DFT results

CsF13Zr3 (R-3m, No. 166) | HSE06 hybrid DFT | computed band gap: 7.93 eV
BCo (R-3m, No. 166) | r2SCAN meta-GGA | computed band gap: 0.00 eV; vs experiment: BCo (Pnma): band gap = 0 eV (a metal, no gap)
InSn2V9 (P4_2/mmc, No. 131) | r2SCAN meta-GGA | computed band gap: 0.00 eV
LiBaSr2Sc2GaAs2O5 (Imma) | r2SCAN meta-GGA | computed band gap: 1.80 eV
NiO4Te (Pnc2, No. 30) | PBE0 | computed band gap: 3.38 eV
AsBCsFO4 (P2_13, No. 198) | HSEsol | computed band gap: 6.80 eV
Al2Mo4O9 (P-3c1, No. 165) | HSE06 hybrid DFT | computed band gap: 1.81 eV
Co10GeB3 (Fm-3m) | r2SCAN meta-GGA | computed band gap: 0.00 eV
In2WO5(O2) (P21/c) | r2SCAN+rVV10 | computed band gap: 2.41 eV
Ga3SbSeS2 (Cm) | G0W0 with spin-orbit coupling | computed band gap: 1.10 eV
KLiO2 (Pmmn, No. 59) | HSE06 hybrid DFT | computed band gap: 4.22 eV
CoHfN3Y (Pmmn, No. 59) | r2SCANh | computed band gap: 1.08 eV
AsGaNi2 (Pmn2_1, No. 31) | r2SCAN meta-GGA | computed band gap: 0.00 eV
FeHfRh2 (Fm-3m, No. 225) | r2SCAN meta-GGA | computed band gap: 0.00 eV
CaBi2SiO6 (P21/c) | r2SCAN meta-GGA | computed band gap: 3.07 eV
La7O21OsTi4 (P-3c1, No. 165) | r2SCAN+U | computed band gap: 1.31 eV
GeSbSe4 (Cm, No. 8) | r2SCAN+rVV10 | computed band gap: 0.75 eV
SnGeC (C2/m) | r2SCAN meta-GGA | computed band gap: 0.00 eV
K3Na(SeS)(CO3) (P31m) | HSE06 hybrid DFT | computed band gap: 2.89 eV
AsBa3Fe3O10 (P2_13, No. 198) | r2SCAN+U | computed band gap: 2.32 eV
FNO2Zn4 (I-4, No. 82) | r2SCAN meta-GGA | computed band gap: 1.02 eV
O5Y2Zr (Pnma, No. 62) | HSE06 hybrid DFT | computed band gap: 4.70 eV
CCl3Cs4N (Aem2, No. 39) | HSE06 hybrid DFT | computed band gap: 6.20 eV
Mn2O5W (P-1, No. 2) | r2SCAN+U | computed band gap: 2.56 eV
GaPt2Zn (I4/mmm, No. 139) | r2SCAN meta-GGA | computed band gap: 0.00 eV
BeScON (P3m1) | HSE06 hybrid DFT | computed band gap: 3.83 eV
F7TiY (Pmmn, No. 59) | r2SCAN+rVV10 | computed band gap: 4.26 eV
Al3Ni4Sc (R-3m, No. 166) | r2SCAN meta-GGA | computed band gap: 0.00 eV
Rb3SeS2 (P-62m) | GW (G₀W₀@HSE06) | computed band gap: 3.72 eV
AuCd2CuS4 (Cmmm, No. 65) | r2SCANh | computed band gap: 0.35 eV
CuNO6W (P2_1, No. 4) | r2SCAN+rVV10 | computed band gap: 0.00 eV
PtTe3Ti (R3m, No. 160) | r2SCAN+rVV10 | computed band gap: 0.00 eV